Simulation summary

We ran DFT (r2SCAN) on EuSb2O4Cl (space group P4/mmm) and found that its electron effective mass is 8.30 electron masses.
When Na4GaCl5 (space group C2/m) is calculated with DFT (r2SCAN), the electron effective mass is 2.10 electron masses.
We ran r²SCAN+U on NiPdF6 (space group R-3) and found that its electron effective mass is 3.90 electron masses.
We ran r²SCAN+rVV10 on Rb3Na3CaBr8 (space group R-3m) and found that its electron effective mass is 0.39 electron masses.
When SrPO3F (space group P21/c) is calculated with DFT (r2SCAN), the electron effective mass is 0.49 electron masses.
We ran DFT (r2SCAN) on MgNb2O6 (space group Pbcn) and found that its electron effective mass is 5.80 electron masses.
When Ba4Ag2Mn2O2(AsO3)(AsO4)3 (space group P1) is calculated with r²SCAN+U, the electron effective mass is 11.00 electron masses.
When NaMnI3 (space group P21/m) is calculated with r²SCAN+U+rVV10, the electron effective mass is 1.60 electron masses.
When Sr11Ru10O33 (space group P-1) is calculated with DFT (r2SCAN), the electron effective mass is 3.70 electron masses.
When Na2NdHoO4 (space group I-4m2) is calculated with DFT (r2SCAN), the electron effective mass is 0.41 electron masses.
When LiTl2SbSe4 (space group I-4) is calculated with r²SCAN+rVV10, the electron effective mass is 0.75 electron masses.
In the lab, Cd2GeO4 (amorphous) shows an electron mass of 0.33 m_e. When Cd2GeO4 (space group Fddd) is calculated with DFT (r2SCAN), the electron effective mass is 0.25 electron masses.
We ran r²SCAN+U on MnUO4 (space group Cmmm) and found that its electron effective mass is 9.80 electron masses.
We ran DFT (r2SCAN) on TlBS2 (space group R-3m) and found that its electron effective mass is 1.20 electron masses.
We ran r²SCAN+U on LiAgMnCl6 (space group P-31c) and found that its electron effective mass is 1.90 electron masses.
When Na2TlAg3Cl6 (space group C2/m) is calculated with r²SCAN+rVV10, the electron effective mass is 1.00 electron masses.